Computed values

| compound | space group | method | result |
|---|---|---|---|
| zircon-type TbAsO4 | - | r²SCAN | effective mass of electrons 0.47 m_0 |
| GeNbTe6 | No. 12 | r2SCAN+rVV10 | Ge–Te nearest-neighbor distance 2.70 angstrom; Ge–Nb nearest-neighbor distance 2.71 angstrom; Nb–Te nearest-neighbor distance 2.87 angstrom; shortest Te–Te distance 2.94 angstrom |